Computed values

## K4Si3B3O12Cl (P-43n, cubic)
r2SCAN+rVV10 results
E_f: -2.65 eV/atom

## TiRhZn (P4/mmm, tetragonal)
DFT (PBE) results
computed energy gap: 0.00 eV

## Chevrel-phase KMo6S8, wavelength: 555, thickness: 200
r2SCAN, for the best-conducting or the mean polarisation results
remark: above a zero of ε1 at 0.68 eV that is too damped to count
lowest plasmon energy (best-conducting or mean polarization): 20.31 eV

## antifluorite Be2C
DFT (r2SCAN) results
E_f: -0.27 eV/atom
measured: formation enthalpy = -117.2 kJ/mol (298 K)

## SrAuAs (P63/mmc, hexagonal)
DFT (r2SCAN) results
atomic volume: 24.8 Å³ per atom

## SbOI (P4/nmm, tetragonal)
r2SCAN+rVV10 results
E_f: -0.91 eV/atom

## Pb2TiO4 (Imm2, orthorhombic)
r2SCAN+rVV10, at 0 K, by one route results
Ps: 68.0 μC/cm²

## LaMgPt (P-62m, hexagonal)
DFT (r2SCAN) results
atomic volume: 23.5 Å³ per atom